hexagonal niobium disilicide (space group P6$_{2}$22), iridium impurity atoms dissolved, rich limits set by the pure elements or spontaneous vacancies, ignoring other compounds by r2SCAN (remark: this method missed its lab check; this route is in doubt) -> equilibrium E$_{a}$ for Nb-vacancy-assisted diffusion from the ground-state site, Nb-rich 9.27 eV, equilibrium activation energy Q for diffusion via Nb vacancies in the Si-rich limit, measured from its lowest-energy site 6.92 eV